DFT results

LaPdZnGe2 (space group I-4m2, no. 119), (100) surface plane, 4.2 Å thick by r2SCAN+SOC => surface energy 1.24 J/m2
copper antimony disulphide (space group C2/c, no. 15), (001) surface plane, 5.3 Å thick by MS-B86bl (remark: doubtful: it includes the strain energy of another functional's geometry) => surface energy -0.03 J/m2